Li6Mn2O7 in #15
functional: r2SCAN+U
site magnetic moment (max.): 2.52 Bohr magnetons
volume magnetization μ0M: 0.00 T
energy of the lowest non-ferromagnetic order relative to the ferromagnetic state: -13 meV per magnetic atom